DFT results

formula; symmetry; system; method; remark; result; experimental value
CNa2O3; C2/m; (001)-plane biaxial strain: +2.4%, cell clamped out of plane; GGA-PBE; -; "wavenumber of the lowest-lying optical phonon at the Brillouin zone centre (negative if imaginary) -81.28 cm⁻¹; one-third of the trace of the high-frequency dielectric tensor 2.300; direction-averaged n(0) 1.516"; unstrained CNa2O3 (C2/m): refractive index = 1.535 (powder)
LiMnO2; Pmmn; +1.5% biaxial strain in the (010) plane; LDA+U; -; magnetization M 0.00 μB per atom; -
Hf3Nb4; Fmm2; -0.5% strain applied along the [010] axis; PET-OMat-S (machine-learned potential); -; atomic volume 19.9 Å³ per atom; -
YZr3; Pm-3m; -; r²SCAN; doubtful; density of states at the Fermi level 1.733 states/eV per atom; -